DFT results

Formula & Functional & Remark & Result \\
\hline
interface between crystalline AgMo and HfSiO$_4$, with 4.5 O/nm² at the interface & r2SCAN with HSE06 band edges & a learned potential made the glass; doubtful & p-type SBH 3.831 eV \\
Re3Ga on amorphous HfO2 & r2SCAN with HSE06 band edges & a learned potential made the glass; doubtful & p-type SBH 3.894 eV \\
interface between Ru and Al$_2$O$_3$ & r2SCAN with HSE06 band edges & a learned potential made the glass; doubtful & p-type SBH 3.824 eV \\
Au on amorphous HfSiO4 & r2SCAN with HSE06 band edges & a learned potential made the glass; doubtful & p-type SBH 3.78 eV \\
Hf$_{0.8}$Sr$_{0.2}$O$_{1.8}$/4H-SiC heterojunction & r2SCAN with hybrid band edges & a learned potential made the glass & valence band offset (barrier for holes from 4H-SiC into Hf$_{0.8}$Sr$_{0.2}$O$_{1.8}$) 2.313 eV \\
Sn(100)/ML Bi$_2$Se$_3$ contact & r2SCAN+rVV10 with HSE06 band edges & this method failed a lab check: a barrier's change between two contacts, against spectra & p-type SBH 1.699 eV \\
Ga$_{0.7}$Al$_{0.3}$O$_{1.09}$N$_{0.27}$/GaN heterojunction & r2SCAN with hybrid band edges & a learned potential made the glass & valence band offset (barrier for holes from GaN into Ga$_{0.7}$Al$_{0.3}$O$_{1.09}$N$_{0.27}$) 0.565 eV \\
interface between Mo and Al$_2$O$_3$ & r2SCAN with HSE06 band edges & a learned potential made the glass; doubtful & p-type SBH 4.399 eV \\
interface between crystalline Ta$_3$Lu and ZrO$_2$ & r2SCAN with HSE06 band edges & a learned potential made the glass; doubtful & p-type SBH 4.268 eV \\
Al$_{0.9}$Sc$_{0.1}$O$_{1.5}$/4H-SiC heterojunction & r2SCAN with hybrid band edges & a learned potential made the glass & valence band offset (barrier for holes from 4H-SiC into Al$_{0.9}$Sc$_{0.1}$O$_{1.5}$) 2.749 eV \\
interface between Ca$_3$W and ZrO$_2$ & r2SCAN with HSE06 band edges & a learned potential made the glass; doubtful & p-type SBH 4.382 eV \\
ZrSi$_2$(021)/TlBiS$_2$(0001) Schottky contact & r2SCAN+rVV10 with HSE06 band edges & this method failed a lab check: a barrier's change between two metals on one substrate & p-type SBH 0.35 eV \\